Simulation summary

Task: estimate the HSE06 result for MoAlGe (molybdenum aluminum germanide) [I4mm, no. 107].
Answer: volume 14.9 Å³/atom